DFT results

## Y5Si2As2 [Cmce]
r²SCAN results
states at the Fermi level: 0.71 per eV per atom

## LaScAl2 [P4/mmm]
r²SCAN results
energy of formation: -0.42 eV/atom

## triclinic C14H13CuN5O2 [P-1, triclinic]
r2SCAN+rVV10 shifted to the HSE06 gap results
refractive index at 589 nm (nearly perpendicular to the bc plane): 1.64
refractive index at 589 nm (at 4° from c): 2.03
refractive index at 589 nm (at 3° from b): 2.08

## monoclinic IrAsS4 [C2/m, monoclinic]
HSE results
theoretical least direct gap: 1.59 eV
theoretical band gap with spin-orbit coupling: 0.91 eV
theoretical least direct gap with spin-orbit coupling: 1.56 eV

## InHfSe2 [R3m]
r2SCAN+rVV10 results
plasma frequency: 3.61 eV
rms Fermi velocity: 5.46 ×10⁵ m/s
resistivity times mean free path: 21.9 ×10⁻¹⁶ Ω m²
lowest plasma frequency: 1.79 eV
highest plasma frequency: 4.23 eV
resistivity times mean free path along best axis: 16.1 ×10⁻¹⁶ Ω m²

## monoclinic Tl3CrPu2Se6 [C2/m, monoclinic]
r2SCAN+rVV10 results
net moment: 1.08 μB/atom

## tetragonal Al2SbO6 [P42/mnm, tetragonal]
r²SCAN results
resistivity times mean free path along worst axis: 52.5 ×10⁻¹⁶ Ω m²
spin polarisation of current: -67 %

## monoclinic Au2B2SeS3 [C2, monoclinic]
r²SCAN results
energy of formation: -0.09 eV/atom

## La3AlGe [Fmmm]
r²SCAN results
mean Bader charge (La): 1.03 e
mean Bader charge (Al): -1.40 e
mean Bader charge (Ge): -1.70 e

## orthorhombic BaCaTa2O7 [Immm, orthorhombic]
r²SCAN results
theoretical least direct gap with spin-orbit coupling: 3.14 eV

## tetragonal Hf6MoPt [I4/mmm, tetragonal]
r²SCAN results
interband ε2 (0.5 eV): 88
interband ε2 (0.75 eV): 60
interband ε2 (1 eV): 33
interband ε2 (1.25 eV): 26
interband ε2 (1.5 eV): 21
interband ε2 (2 eV): 18

## trigonal Sn2VF6 [P-3m1, trigonal]
r2SCAN+U results
electrons per atom (filled shells, F 2p): 5.6
band centre from the valence band top (filled shells, F 2p): -6.00 eV